| compound | space group | case | functional | remark | result |
|---|---|---|---|---|---|
| tetragonal NTaW | P4/nmm, No. 129 | - | MACE-MPA-0 (machine-learned potential) | - | bulk modulus B0 317 GPa |
| tetragonal Al₄Cu₅ | I4/mmm, No. 139 | [100] axis strained uniaxially by -1% | EAM (force field) | - | volume 12.6 Å^3/atom |
| trigonal PtSe₆SnZr | P3m1, No. 156 | biaxially strained by +2% in the (0001) plane | r2SCAN+D3(BJ) | - | calculated Eg (direct) 0.874 eV |
| rhombohedral AsK₄MgP | R3m, No. 160 | - | PET-OMat-S (machine-learned potential) | - | formation enthalpy -0.38 eV atom⁻¹ |
| TaRhAu | I4mm | -1.2% biaxial strain in the (001) plane | DFT-r2SCAN | - | a 3.326 angstrom; lattice parameter c 8.755 angstrom; density 16.48 g cm⁻³; mean nearest-neighbour (NN) spacing 2.701 angstrom; minimum first-shell distance around Ta 2.655 angstrom; maximum distance from Ta to its first-shell neighbors 3.326 angstrom |
| tetragonal Cu₂NiSn | P4/mmm, No. 123 | - | r2SCAN+rVV10 | - | average DOS within approximately ±0.2 eV of the Fermi level 0.413 states/eV per atom; average band velocity magnitude at EF 7.497 10⁵ m/s |
| orthorhombic CdSnTe₄Zn₂ | Ama2, No. 40 | - | AM05 | doubtful: it includes the strain energy of another functional's geometry | formation enthalpy -0.17 eV atom⁻¹ |
| rhombohedral Ge₄Pb | R-3m, No. 166 | - | DFT-r2SCAN | - | formation enthalpy 0.11 eV atom⁻¹ |
| monoclinic ordered Y₂Si₀.₅Ge₀.₅Te | P2/m, No. 10 | - | DFT-PBEsol | - | volume 26.3 Å^3/atom |
| orthorhombic CaO₃Zn₂ | Immm, No. 71 | under an applied pressure of 20 GPa | MACE-MPA-0 (machine-learned potential) | - | volume 10.6 Å^3/atom |
| zinc-blende NNb | - | under an applied pressure of 1.5 GPa | DFT-PBEsol | - | average DOS within approximately ±0.2 eV of the Fermi level 0.671 states/eV per atom; average band velocity magnitude at EF 3.908 10⁵ m/s; ΔH relative to P63/mmc 335.3 meV per atom |
| triclinic C₁₄H₄Te₁₂ | P-1, No. 2 | - | r2SCAN+D3(BJ) | - | density 4.519 g cm⁻³; mean nearest-neighbour (NN) spacing 1.576 angstrom; a 6.876 angstrom; lattice parameter b 6.912 angstrom; lattice parameter c 14.03 angstrom; avg. NN distance at the Te site (2 neighbors) 2.107 angstrom |
| rhombohedral KLuTe₂ | R-3m, No. 166 | - | MACE-MPA-0 (machine-learned potential) | - | bulk modulus B0 28 GPa |
| orthorhombic O₄Pb₃ | Pbam, No. 55 | - | HSE12s | - | calculated Eg (direct) 2.728 eV; directionally averaged hole effective mass (harmonic mean) 0.648 m_e |
| rhombohedral Fe₂Sb₃ | R-3c, No. 167 | biaxially strained by -0.75% in the (0001) plane | DFT-HSE06 | - | net magnetic moment μ 1.05 μ_B/atom |
| rhombohedral AlGaInScSe₆ | R3, No. 146 | - | DFT-r2SCAN | - | lowest optical phonon frequency at Γ (imaginary shown as negative) 58.15 cm^-1 |